Calculated properties

At the MS0 level, a freestanding sheet of ordered GaSe₀.₅S₀.₅ in P2/m (2-layer slab) shows a valence band maximum below the vacuum level of 5.83 eV.
According to MS2, a sheet of HfS2Cl2 in C2/m (1 layer) has a valence band maximum below the vacuum level of 6.37 eV.
According to hybrid DFT (HSE06), the (0 1 0) Ca₆SeTe₅ surface in C2/m (13.2 Å thick film) has a valence band maximum below the vacuum level of 4.89 eV.
According to EV93, the (112̄0) YScCSe surface in R3m (3.6 Å thick film) has a valence band maximum below the vacuum level of 3.44 eV.
According to DFT (r2SCAN), the (1 0 0) ordered Cd₀.₆Zn₀.₄S surface in C2 (8.9 Å thick film) has a valence band maximum below the vacuum level of 6.28 eV.
At the DFT (r2SCAN) level, the (1 0 0) Rb₂MgCl₂Br₂ surface in I4/mmm (5.0 Å thick film) shows a valence band maximum below the vacuum level of 6.24 eV.
At the hybrid DFT (HSE06) level, neutral antisite antimony on the scandium sublattice (Sb_Sc) (site 1 of 2) in a sheet of Sc₂Bi₂Sb₂Te₉ (30-atom supercell) (remark: doubtful) shows a valence band maximum below the vacuum level of 5.52 eV.
At the r²SCAN+D3(BJ) level, the (11-20) surface of KInSbH in R3m (11.3 Å film) shows a valence band maximum below the vacuum level of 4.07 eV.